{"compound": "Rb2SiS3", "space_group": "C2/m, #12", "system": "Sr_Rb center (5-fold site), 1-in-12 replacement", "method": "PBEsol", "energy of substitution [eV]": 0.2}